crystal; symmetry; functional; result
triclinic FeSnF₆; No. 2; r2SCAN+U; "mass per unit volume 4.36 g/cc; E_hull (compound itself excluded from the hull) -47 meV/atom"
cubic ordered In₀.₇₅Al₀.₂₅Sb; No. 215; the study of doping limits (r2SCAN+rVV10, against HSE06's band edges); "n-type doping limit (E_CBM − E_F) -0.39 eV; lowest Fermi level attainable by p-type doping, referenced to the VBM -0.53 eV; min(n-type doping limit below CBM, p-type doping limit above VBM) -0.53 eV"